DFT (r2SCAN) gives C on Si's site next to Ge on Si's site in beta-Si3N4 [P63/m] (charge 0, Cs symmetry, local vibrational mode: the 2nd highest of 4, in a phonon gap) a fraction of the mode's kinetic energy localized on the defect's C atom of 0.30, a fractional contribution to the kinetic energy of the mode from one nitrogen atom located 1.56 Å from the defect carbon of 0.18, a fractional contribution to the kinetic energy of the mode from one nitrogen atom located 1.50 Å from the defect carbon of 0.15, a kinetic energy distribution (KED) fraction for the more strongly contributing of 2 N atoms located 1.54 Å from the defect C of 0.05, a kinetic energy distribution (KED) fraction for the more weakly contributing of 2 N atoms located 1.54 Å from the defect C of 0.04 and an angle between the c axis and the displacement of the defect C atom of 90 °.
DFT (r2SCAN) predicts that an O atom (neighbours Ga at 1.82 Å (which has 4 O), Ga at 1.83 Å (4 O); H at 2.03 Å; 2.03 Å from the defect) with the most spin in its sphere at interstitial H (charge 0; as H on metal; nearest metals Ga at 1.8 Å, Ga at 2.2 Å, Ga at 2.6 Å, Ga at 2.8 Å and Ga at 3.4 Å) in amorphous Ga<sub>2</sub>O<sub>3</sub> (a-Ga<sub>2</sub>O<sub>3</sub>) (remark: a learned potential made the glass; this form is never the stable one in HSE06) has a s contribution to the local spin moment in the PAW sphere of 0.006 electrons and a p-orbital spin population in the atom's PAW sphere of 0.321 electrons.
r2SCAN + T-matrix and Boltzmann transport gives Ge on C's site in 4H-SiC [P63mc] (4H polytype, hexagonal (h) C site, charge +2, 2 unpaired electrons, no free-carrier scattering, 1e20 defects/cm³, 300 K, relaxation-time approximation) (remark: this method missed its lab check on dopants that give free carriers; the defect's scattering is probably a little low; leaves out scattering by the defect's spin or reorientation; rough, as its electronic state depends on the k-points; the force constants are rough; sensitive to a small gap between the defect's levels) a frequency up to which the spectral thermal conductivity integrates to 50% of κ<sub>lat</sub> of 2.2 THz and a mean free path below which phonons carry 50% of the heat of 1500 nm.
r2SCAN+rVV10 predicts that Rh(111) with adsorbed Mo(CO)₆ and no other surface species or termination layer (1.01 intact molecules per nm²) (remark: at best metastable, as a reacted form is lower in r2SCAN+rVV10) has a distortion energy of the surface on adsorption of 0.00 eV, a deformation energy of the adsorbate of 0.03 eV, an interaction energy of the strained adsorbate and surface in the distortion/interaction analysis of -0.65 eV and a nonlocal dispersion component of E<sub>ads</sub> of -0.54 eV.
LAK ΔSCF on r2SCAN geometries predicts that an In atom (neighbours O at 2.05, 2.07, 2.17, 2.24 and 2.26 Å; nearest metal Ga at 3.11 Å; 2.27 Å from the defect) at an O vacancy (charge +2; the missing O was bonded to 3 In; nearest metals In at 2.3 Å, In at 2.5 Å, In at 2.7 Å, In at 3.2 Å and Ga at 3.5 Å) in amorphous InGaZnO4 (cooled at 270 K/ps) (remark: not checked against measurements; a learned potential made the glass; without the cell's charged background, about 0.2 eV higher per unit of positive charge) has an In 3d XPS binding energy shift vs. the mean over In atoms in the defect-free film of 0.04 eV.
a collision-limit estimate on ωB97M(2)//PBE0-D3(BJ) predicts that the gas-phase reaction BMe2(OiPr) → BMe2 + OiPr (remark: not checked against measurements) has a log₁₀ of the upper-bound high-pressure-limit rate coefficient in s⁻¹ at 200 °C of -44.3, a log₁₀ of the upper-bound high-pressure-limit rate coefficient in s⁻¹ at 300 °C of -33.0 and a log₁₀ of the upper-bound high-pressure-limit rate coefficient in s⁻¹ at 400 °C of -25.2.
ωB97X-D3(BJ) predicts that the gas-phase silylation reaction SiH(CH<sub>3</sub>)<sub>3</sub> + SiH<sub>4</sub> → CH<sub>3</sub>SiH(CH<sub>3</sub>)SiH<sub>3</sub> + CH<sub>4</sub> has a length of the first reactant's silicon–carbon bond undergoing reaction of 1.87 Å, a Mayer bond order (MBO) of the reactive Si–C bond in the first reactant of 1.11, a q(Si) (Hirshfeld, reactant 1) of 0.36 e, a second reactant's reacting H–Si bond length of 1.48 Å and a MBO of the reacting H–Si bond in reactant 2 of 0.96.
rev-vdW-DF2 on r2SCAN+rVV10 geometries predicts that the system of one H<sub>2</sub>S molecule and an unsupported graphene layer with a benzene-like C6 unit cut out and each of the 6 rim atoms functionalized with one H (remark: r2SCAN+rVV10 missed its lab check on the few such cases measured; partly strain, at r2SCAN+rVV10's lattice constant) has an E<sub>TS</sub> − E<sub>sheet</sub> − E<sub>gas</sub> for permeation of 2.75 eV and an activation energy for permeation from the physisorbed state of 3.03 eV.
ωB97M-V//ωB97X-D3(BJ) gives the gas-phase dissociation ZrCp(NMe2)⁻ → ZrCp⁻ + NMe2 (remark: not checked against measurements; a ground state's spin is unsure; spin-contaminated) a dissociation energy at 0 K of 3.39 eV.
harmonic transition-state theory on rev-vdW-DF2 predicts that C<sub>2</sub>H<sub>6</sub>(ads) → 2 CH<sub>3</sub>(ads) on NiAl(110) with Al/Ni termination (remark: this method missed its lab check on barriers; the surface itself rearranges) has a log10 k<sub>fwd</sub> (s⁻¹) at 200 °C of -18.0, a log10 k<sub>fwd</sub> (s⁻¹) at 300 °C of -12.9, a log10 k<sub>fwd</sub> (s⁻¹) at 400 °C of -9.3, a log10 of the backward rate constant in site⁻¹ s⁻¹ at 300 °C and unit coverages of -3.1 and a log10 γ at 300 °C, γ = reaction probability per gas-surface collision of -25.2.
hybrid DFT (HSE06) gives an O vacancy near the interface of Al2O3 on GaN(0001) (3.2 Å into the amorphous Al2O3 from interface 2, the N face, (000-1), of GaN against Al2O3, at a site bonded to 3 Al, Fermi level at the VBM of GaN, against O2 molecules) (remark: one site in one model; includes a wider rearrangement of the stack; not converged with the cell's size; a lower structure may be missing; not checked against measurements) a formation energy, charge state +2 of 0.53 eV.
rev-vdW-DF2//r2SCAN+rVV10 predicts that the reaction Zr(CH3)2* + F* + Al(CH3)3(g) → Zr(CH3)3* + AlF(CH3)2(g) at a top Zr atom (originally bonded to 6 F) on β-phase ZrF<sub>4</sub>(100) (1.54 nm² supercell) (remark: not checked against measurements) has a ΔE of ligand uptake of 0.94 eV.
DD-RSH-CAM predicts that a phosphorus dopant on an oxygen site in disilicon dinitride oxide [Cmc2<sub>1</sub>] has a P–N nearest-neighbour bond length for charge +3 of 1.90 Å, an off-center distance of the P dopant, charge state +3 of 2.04 Å, a P–N nearest-neighbour bond length for charge +2 of 1.90 Å, an off-center distance of the P dopant, charge state +2 of 1.37 Å, a P–Si nearest-neighbour bond length for charge +1 of 2.10 Å and an off-center distance of the P dopant, charge state +1 of 1.12 Å.
ωB97M-V//r2SCAN+rVV10 gives the reaction Mo(CO)6 → Mo(CO)5* + CO on amorphous SiO2 with 4.1 Si-CH3 per nm² (1.45 nm² cell) (remark: r2SCAN+rVV10 missed its lab check on barriers; may include the release of crowding strain; one patch of a glass that a learned potential made; the slab may have a lower form) an activation energy from the adsorbed state of 1.24 eV and an E<sub>TS</sub> relative to the separated reactants of 0.65 eV.
hybrid DFT (HSE06) predicts that interstitial W inside the layer in free-standing monolayer WS2 (2H) under 2% biaxial tension (remark: the same atoms are lower as another defect; such sites, shapes and spins missed their lab check) has a μ<sub>spin</sub>, net, at charge +1 of 1 Bohr magnetons and a μ<sub>spin</sub>, net, at charge 0 of 0.0 Bohr magnetons.
B2GP-PLYP-D3(BJ)//ωB97X-D3(BJ) gives the gas-phase ion-pair formation e⁻ + BMe(OiPr) → BMe⁺ + OiPr⁻ + e⁻ (remark: not checked against measurements) a thermochemical threshold at 0 K of 11.70 eV.
r2SCAN+rVV10 on rev-vdW-DF2 geometries gives an ordered monolayer of the carboxylic acid C7H6O2 (R-COOH → RCOO* + ½ H2, R = phenyl) on bare Co(0001) (remark: this kind of calculation missed its lab check) a most favourable monolayer density in terms of energy per molecule (of 3.17, 3.81 and 4.76) of 4.76 molecules/nm².
r2SCAN ΔSCF predicts that interstitial C in monoclinic ZrO2 [P21/c] (charge +4, atom: Zr with 7 O at 2.00 to 2.54 Å and 1 C at 2.76 Å, 2.8 Å from the defect) (remark: such values missed their lab check, which had only other elements) has a change in zirconium 3d binding energy from its perfect-crystal value of 0.99 eV, an initial-state contribution to the Zr 3d core-level shift relative to the perfect crystal of 0.97 eV and a core-hole screening component of the zirconium 3d XPS chemical shift vs. the defect-free crystal of 0.02 eV.
DFT (r2SCAN) gives germanium (space group Fd-3m) substitutionally doped with indium to 6.8×10²⁰ atoms/cm³ (1.56 atomic percent) (periodic charge-neutral doping, pristine r2SCAN lattice constants, SOC not included, using the L-valley conduction band edge) (remark: not checked against measurements) a Fermi level position below the VBM in a rigid-band model of the undoped host with the same number of holes of 0.328 eV and a rigid-band density of states at the Fermi level of the undoped host at the same hole concentration of 3.4e+21 per eV per cm³.
B2GP-PLYP-D3(BJ)//ωB97X-D3(BJ) predicts that the gas-phase ion-pair formation e⁻ + Mg(OH)(OMe) → Mg(OMe)⁺ + OH⁻ + e⁻ (remark: not checked against measurements) has a thermochemical threshold at 0 K of 10.25 eV.
optB88-vdW//rev-vdW-DF2 predicts that the reaction COOH* → CO2* + H* on Si-terminated CoSi2(111) (remark: not checked against measurements) has a ΔE<sub>r</sub> (each adsorbed species calculated separately) of -0.33 eV.
HSE06 + Boltzmann transport with a constant relaxation time predicts that La<sub>6</sub>Pd<sub>13</sub>Zn<sub>4</sub> [Im-3m] (at the r2SCAN equilibrium geometry) (remark: the same calculation in r2SCAN missed its lab check on Hall coefficients for a constant mean free path) has a low-field ordinary Hall constant at 295 K (positive if hole-like) of 4.02 ×10⁻¹⁰ m³/C.
RPBE predicts that an O vacancy near the interface of Si4O5N2 on Si(001) (0.8 Å into the amorphous Si4O5N2 from interface 1, total charge 0, reaction: among the atoms of Si-Si + H2, a step that breaks H-H and forms Si-H and Si-H) (remark: one path at one site in one model; a more direct path may be much lower; not checked against measurements) has a saddle-point energy relative to the neutral site and H<sub>2</sub> at infinite separation of 1.47 eV.
RPBE//rev-vdW-DF2 gives the reaction Ni(CH3N(CH3)CH2C(CH3)O)(dmap)* → Ni(dmap)* + CH3N(CH3)CH2C(CH3)O* on Si-terminated NiSi2(111) (dmap: 1-dimethylamino-2-propoxide) an energy barrier for the surface reaction from the adsorbed initial state of 0.40 eV.
PBE0-D3(BJ) predicts that gaseous PCl2(OtBu) has a magnitude of the dipole moment of 3.06 D, a highest occupied molecular orbital (HOMO) energy of -7.63 eV, a computed frontier orbital energy gap of 6.93 eV, a zero point energy of 342.1 kJ/mol, an entropy at 298 K and standard pressure of 422 J/(mol K) and a harmonic frequency of the strongest IR band of 1039 1/cm.
transition-state theory on r2SCAN+rVV10 predicts that the reaction SiH2* → SiH* + H* (decomposition of an adsorbed fragment; the group's H moves to a surface Ge atom that is bonded to its site) bridging neighbouring atoms of two dimers in one row (Ge and Ge) on otherwise clean Si(001)-2×1, with its top layer of Ge (2.36 nm² cell) (remark: this method missed its lab check on barriers; the reference surface relaxed to a lower form) has a log10 of the rate constant in s⁻¹ at 400 °C of 4.5, a log10 of the rate constant in s⁻¹ at 600 °C of 6.5, a log10 of the rate constant in s⁻¹ at 800 °C of 7.8 and a log10 of the rate constant in s⁻¹ at 1000 °C of 8.7.
harmonic transition-state theory on optB88-vdW//rev-vdW-DF2 gives the surface reaction CCN_ads → CN_ads + C<sub>ads</sub> at the Al/Ir-terminated (110) surface of IrAl (remark: the same calculation in rev-vdW-DF2 missed its lab check on barriers; the surface itself rearranges) a log10 k<sub>fwd</sub> (s⁻¹) at 200 °C of -0.4, a log10 k<sub>fwd</sub> (s⁻¹) at 300 °C of 1.9, a log10 k<sub>fwd</sub> (s⁻¹) at 400 °C of 3.6 and a log10 of the backward rate constant in site⁻¹ s⁻¹ at 300 °C and unit coverages of 2.8.
ωB97X-D3(BJ) gives gaseous YCp2⁺ (singlet, cation of: bis(cyclopentadienyl)yttrium) a center-to-ligand d<sub>min</sub>(Y–C) of 2.539 Å, a longest center-to-ligand Y–C distance of 2.560 Å and a Cnt–Y–Cnt angle (Cnt = cyclopentadienyl centroid) of 139 °.
DD-PBE0 on r2SCAN geometries predicts that an extra Cu atom in hydrogenated amorphous silicon carbonitride (SiCN:H) with 39% H (mean over cells' lowest sites) (remark: not checked against measurements; the glass is a bond-switching model) has a (+/-) CTL above the VBM of 3.09 eV.
ωB97M-V//r2SCAN+rVV10 gives a full inhibitor layer of methanethiol (bound by MeSH + OH* → CH3S* + H2O) on amorphous HfO<sub>2</sub> with 6.7×10¹⁴ OH/cm² (3.3 molecules per nm² in a 1.19 nm² surface cell) (remark: r2SCAN+rVV10 missed its lab check on layers' densities and losses; one patch of a glass that a learned potential made) a mean ΔE<sub>rxn</sub> per molecule of 0.10 eV and a reaction energy of putting back the most weakly held molecule of 0.31 eV.
LAK predicts that interstitial oxygen in a monoclinic HfO<sub>2</sub>(001) stack between Ti<sub>3</sub>AlC(001) electrodes (d = 2.1 Å from the electrode's outermost plane, interface 2, 7.5×10¹³ cm^-2) (remark: one site in one model) has a defect-induced gain in Bader electrons of the electrode of -0.46 and a Bader partial charge of O of -1.38 e.
HSE06 on r2SCAN geometries predicts that an O atom (bonded to 3 In; 2.22 Å from the defect) at interstitial H (charge +1; as a hydroxyl; nearest metals In at 2.6 Å, In at 2.8 Å, In at 2.9 Å, In at 3.2 Å and In at 3.3 Å) in amorphous In2O3 (remark: such values missed their lab check; a learned potential made the glass) has an electric quadrupole coupling constant C_Q of the O-17 nucleus of 4.36 MHz.